## In2Zr (space group I4_1/amd), (001) slab, 13.6 Å slab
r2SCAN+SOC results
remark: doubtful: it includes the strain energy of another functional's geometry
specific surface energy: 1.11 J/m2